Calculated properties

3R beta-CuSCN [R3m], P on S's site, in equilibrium with the phases into which the crystal would decompose / r2SCAN with HSE06 band edges / defect formation energy at mid-gap 0.91 eV
Au2O(SeO3)2 [Pba2], Au vacancy, in equilibrium with the phases into which the crystal would decompose / r2SCAN+rVV10 with HSE06 band edges (remark: further charges may be stable) / formation energy (charge +1, Fermi level at VBM) 2.08 eV / formation energy (charge 0, Fermi level at VBM) 3.79 eV / formation energy (charge -1, Fermi level at VBM) 4.68 eV / formation energy (charge -2, Fermi level at VBM) 7.04 eV / formation energy (charge -3, Fermi level at VBM) 10.33 eV
quartz (silica) [P3221], As_Si–C_Si complex / r2SCAN / E_b ((As_Si–C_Si)⁺ from As_Si⁺ + C_Si⁰, energy cost of separating the pair) 0.54 eV
Fe2O5Sr3 [Immm], (101) slab, terminated by a half-occupied layer of Sr, with Sr and O beneath / r2SCAN+U / E_surf 1.19 J m-2
PdSeO4 [C2/c], (110) surface, ending in half a plane of Pd over 2 O, from the bulk band edges / r2SCAN / electron affinity (EA) 5.34 eV
CuO8V3 [P-1], (10-2) slab, O-terminated, with O beneath, from the bulk band edges / HSE06 / ionization potential 8.48 eV
BaSnSi3O9 [P-6c2], N on O's site, site 6k at 0.42 0.28 0.25, in the growth that favours it most / r2SCAN with HSE06 band edges (remark: further charges may be stable) / defect formation energy at mid-gap 2.84 eV
ZrFe0.75Co0.25Si [Pnma], random alloy / r2SCAN / average magnitude of the local Zr spin moment (atomic spheres) 0.07 Bohr magnetons / average magnitude of the local Fe spin moment (atomic spheres) 2.38 Bohr magnetons / average magnitude of the local Co spin moment (atomic spheres) 0.70 Bohr magnetons